First-principles data

An In atom (bonded to 6 O; 2.68 Å from the defect) at interstitial H (charge +1; as a hydroxyl; nearest metals Zn at 2.4 Å, Zn at 2.6 Å, In at 2.7 Å, Ga at 3.0 Å and In at 3.0 Å) in non-crystalline InGaZnO4 formed by cooling at 270 kelvin per picosecond was studied in r2SCAN (remark: not checked against measurements; a learned potential made the glass; includes a lasting rearrangement of the glass; without the cell's charged background, about 0.2 eV higher per unit of positive charge; with the core hole its sign may differ), where its In 1s BE shift (initial state only) vs. mean In BE of the defect-free film equals 0.13 eV and its In 1s binding energy shift in the initial-state approximation, relative to the same atom without the defect equals 0.31 eV.